Computed values

Q: What does r²SCAN+D3(BJ) give for InGaTe3 (space group P21/m)?
A: The cell parameter a is 7.307 Å, the cell parameter along the b axis is 4.181 Å, the c-axis length is 11.49 Å, the ρ_calc is 5.506 g/cc, the mean nearest-neighbour distance is 2.687 Å and the β (conventional cell) is 102.8 °.

Task: estimate the HSE06+BSE result for ordered Sn₀.₅Ge₀.₅S₂ (space group #82) (biaxially strained by +3% in the (100) plane).
Answer: binding energy E_b of the lowest-energy direct exciton 0.420 eV, energy of the lowest optically active exciton 2.933 eV and RI at 589 nm (incl. excitons) 2.569

Q: What does r²SCAN0 give for Al₂GaInSb₄ (space group #115)?
A: The computed energy gap is 1.84 eV.

Q: What does DFT (r2SCAN) give for TaPt2Ni (space group I-4m2)?
A: The enthalpy of formation is -0.63 eV per atom.

Q: What does DFT (PBEsol) give for ordered InAs₀.₈Sb₀.₂ (space group #160) (uniaxial strain ∥ [112̄0]: -1.5%)?
A: The lowest zone-center optical phonon frequency (negative if imaginary) is 26.24 cm-1.

Task: estimate the hybrid DFT (HSE06) result for RhTeS2 (space group C2/m).
Answer: atomic volume 20.8 Å^3/atom

Task: estimate the DFT-LDA result for SnMn₄Mg₄Si₂Ge (space group #107).
Answer: N(E) within ~0.4 eV of E_F 0.604 states/eV per atom, DOS spin polarization near E_F -8.73 % and largest single-site spin moment (m_max) 1.684 μ_B

Q: What does PET-OMat-S+D3(BJ) (machine-learned potential) give for zinc-blende MgSe (space group F-43m) (+0.8% biaxial strain in the (001) plane)?
A: The atomic volume is 26.0 Å^3/atom.

Q: What does DFT (PBEsol) give for AlZrSb₂ (space group #38)?
A: The enthalpy of formation is -0.48 eV per atom.

Q: What does DFT (r2SCAN) give for Sc₃CdN (space group #221)?
A: The atomic volume is 17.7 Å^3/atom.

Task: estimate the r²SCANh result for ZnLiPO₄ (space group #82).
Answer: computed smallest direct gap 6.816 eV

Task: estimate the OFR2 result for AlGa₄ScAs₆ (space group #156).
Answer: hole conductivity effective mass (directional harmonic mean) 0.237 m_0